First-principles data

Formula, Space group, Case, Theory, Volume per atom [Å³/atom]
Al4As3Sb, R3m, +1% biaxial strain in the (0001) plane, DFT (PBE), 25.5